First-principles data

When Ge2TeS2 [No. 9] is calculated with r²SCAN+rVV10, the bulk modulus is 7 GPa.

We ran r2SCAN on SnRhTe [No. 14] and found that its V/N is 22.6 Å³ per atom.

When the (01-11) surface of TaMn3 [P3m1] is calculated with r2SCAN, the surface energy is 2.43 J/m².

We ran AFQMC on cohesion (with the RPA's size correction) on LiZnBO3 [Cc] and found that its AFQMC cohesive energy is 5.178 eV atom⁻¹ and its fraction of the cohesive energy due to electron correlation is 30 %.

As measured, GeSe (Pnma) has a cohesive energy of 642 kJ/mol (heats of formation). We ran diffusion Monte Carlo on cohesion (with LDA's fixed nodes) on GeSe (germanium selenide) [No. 63] and found that its DMC atomization energy per atom is 3.32 eV atom⁻¹.

When Be3ZnSe4 [No. 215] is calculated with HSE06, the calculated smallest direct gap is 3.56 eV and the calculated energy gap including spin-orbit interaction is 3.41 eV.

When Be3ZnTe4 [No. 121] is calculated with r2SCAN, the magnetization M is 0.00 Bohr magnetons per atom.

When CaBa2B6O12 [No. 148] is calculated with diffusion Monte Carlo on cohesion (with LDA's fixed nodes, against r²SCAN+rVV10), the change in cohesive energy on going from DFT to diffusion QMC is -0.20 eV atom⁻¹.

We ran r2SCAN on Ru2Ba3O9 [No. 167] and found that its bulk modulus is 79 GPa.

As measured, As2Se3 (phase not stated) has a smallest direct gap of 2.0 eV (single crystal, 300 K, optical absorption). When As2Se3 (arsenic triselenide) [No. 12] is calculated with HSE06, the calculated smallest direct gap is 1.14 eV.

When tetragonal tin monoxide is calculated with r²SCAN+rVV10, the magnetization M is 0.00 Bohr magnetons per atom.

When NbO [Pm-3m] is calculated with r2SCAN, the bulk modulus is 260 GPa.

When LaSiTe3 [R-3] is calculated with r²SCAN+rVV10, the V/N is 36.0 Å³ per atom.

When MoHfN2 [No. 123] is calculated with r2SCAN, the magnetization M is 0.00 Bohr magnetons per atom.

When V2Ta2BaO11 [No. 166] is calculated with r²SCAN+U, the bulk modulus is 95 GPa.

We ran r2SCAN on GaCu2Ni3 [No. 123] and found that its V/N is 11.2 Å³ per atom.

We ran r2SCAN on Na2CN2 (disodium cyanamide) [No. 12] and found that its magnetization M is 0.00 Bohr magnetons per atom.

We ran r²SCANh on BaZnOS (barium zinc oxysulfide) [No. 63] and found that its calculated smallest direct gap is 3.70 eV, its density is 5.35 g/cm3 and its energy above the convex hull of competing phases is -12 meV/atom.

When half-Heusler MnNiSb [F-43m] is calculated with r2SCAN, the energy of the ZrBeSi-type phase relative to this phase is 270 meV/atom.

We ran r2SCAN on GaFe3Ta2 [No. 194] and found that its density is 12.14 g/cm3, its energy above the convex hull of competing phases is -37 meV/atom, its cohesive energy is 5.67 eV atom⁻¹ and its density of states at the Fermi level is 0.69 per eV per atom.

We ran r²SCAN+DMFT at 600 K with a fixed double counting, paramagnetic on Mn8Ge [No. 139] (double counting: fixed, bands: r2scan, kelvin: 600) and found that its charge gap of the paramagnetic DMFT solution is 0.0 eV, its largest long-lived local moment along one axis in paramagnetic DMFT is 3.07 Bohr magnetons and its largest instantaneous local magnetic moment along one axis from DMFT is 3.37 Bohr magnetons.

We ran r2SCAN on Mg8Pd [I4/mmm] and found that its density is 2.70 g/cm3, its energy above the convex hull of competing phases is 47 meV/atom, its cohesive energy is 2.12 eV atom⁻¹ and its density of states at the Fermi level is 0.30 per eV per atom.

We ran r²SCAN+rVV10 on ordered MgTe0.25Se0.75 [No. 31] and found that its shear modulus of elasticity is 16 GPa and its elastic modulus is 42 GPa.

When WNiCa2O6 [No. 14] is calculated with r²SCAN+U, the formation energy per atom is -2.63 eV atom⁻¹.

We ran r2SCAN on Ag2CuAsSe4 [I-42m] and found that its density is 5.72 g/cm3, its energy above the convex hull of competing phases is 52 meV/atom and its cohesive energy is 2.93 eV atom⁻¹.

When the (210) PtBaGe surface [No. 198] is calculated with r2SCAN, the surface energy is 0.94 J/m².

We ran r²SCAN+U on MoMgO3 [No. 62] and found that its maximum local moment m_max is 1.13 Bohr magnetons, its saturation magnetization is 0.00 T and its min(E_non-FM) − EFM is -10 meV per magnetic atom.

When CaLi2I4 [No. 12] is calculated with r²SCAN+rVV10, the formation energy per atom is -1.55 eV atom⁻¹.

When ordered Sr2NI0.5Br0.5 [No. 166] is calculated with diffusion Monte Carlo on cohesion (with LDA's fixed nodes, against r²SCAN+rVV10), the change in cohesive energy on going from DFT to diffusion QMC is -0.18 eV atom⁻¹.

Experimentally, Na6S2O8ClF (Fm-3m) has a density of 2.5 g/cm³ (sulphohalite). When sulphohalite (Na6S2O8ClF) is calculated with r2SCAN, the density is 2.53 g/cm3, the energy above the convex hull of competing phases is -3 meV/atom and the cohesive energy is 4.17 eV atom⁻¹.

When MgCu4In [F-43m] is calculated with r2SCAN, the calculated energy band gap is 0.00 eV.

We ran r2SCAN on the (201) surface of Er4CuS3 [Cmmm] and found that its WF is 2.97 eV.